Calculated properties

Compound	Symmetry	Functional	Remark	E_form [eV per atom]	lab value
GaAlB2N4	Cm	GGA-PBEsol	-	-0.9	-
Au3In	P63/mmc	DFT-LDA	doubtful: it includes the strain energy of another functional's geometry	-0.1	-
InZnAsSe	R3m	optB88-vdW	-	-0.4	-
MgSc2SiO6	R-3	rev-vdW-DF2	doubtful: it includes the strain energy of another functional's geometry	-3.3	-
TlScTe3	Cmc21	optB88-vdW	doubtful: it includes the strain energy of another functional's geometry	-0.6	-
Sn4PbMgSe3S3	P2/m	vdW-DF2	-	-0.7	-
Hf2MoIn	P4/mmm	SCAN	-	-0.3	-
WPdNi2	I-4m2	r²SCAN+rVV10	-	0.0	-
SrInAlTeSe3	Aem2	r²SCAN	-	-1.2	-
TaTi2YO8	I-4m2	DFT-LDA	-	-3.4	-
PtTeCl2	P21/m	rVV10	-	-0.6	-
Sn2NbHfS4Se4	P-1	HSE06+D3(BJ)	-	-0.9	-
VWSi2C4	P3m1	HSE	-	0.1	-
Sn3Si3N8	R-3m	r²SCAN+rVV10	-	-0.5	-
CsLiSnBr2Cl4	C2	r²SCAN+D3(BJ)	-	-1.6	-
Ga2InAsNSb	P1	r²SCAN	-	-0.2	-
Zn3Cd3S2Te4	Cm	DFT-LDA	doubtful: it includes the strain energy of another functional's geometry	-0.4	-
AuCa2Sr	P4mm	TM	doubtful: it includes the strain energy of another functional's geometry	-0.3	-
CaN6	Fddd	r²SCAN	-	-0.2	formation enthalpy 3.5 kcal/mol (298 K)
Pb4Se3Te	Pmmm	PET-MAD-S 1.6 (machine-learned potential)	-	-0.6	-
LiScIrP	F-43m	r²SCAN	-	-0.9	-
WZrMo2S8	P-6m2	r²SCAN	doubtful: it includes the strain energy of another functional's geometry	-1.1	-
TiLuGe4	Amm2	r²SCAN	-	-0.5	-
ZnCuHf	Immm	r²SCAN	-	-0.2	-
Y2LuAuZn2	P-3m1	r²SCAN-L	-	-0.5	-
AlGa3NSb3	Cm	GGA-PBEsol	-	0.0	-
Al5N4As	I-4m2	r²SCAN	-	-1.2	-
Zr3S4Se2	P3m1	rSCAN	doubtful: it includes the strain energy of another functional's geometry	-1.7	-
TlSeO3F	P21/m	N12	doubtful: it includes the strain energy of another functional's geometry	-1.0	-
InNi9Sb2	P-3m1	AM05	doubtful: it includes the strain energy of another functional's geometry	-0.2	-
AgTeS	P1	GGA-PBEsol	-	0.1	-
MgPt4ZnSb	P4/mmm	GGA-PBEsol	-	-0.5	-